## Al₆P₅Sb (P3m1)
r²SCAN results
harmonic average of the effective mass of holes over crystal directions: 0.288 m₀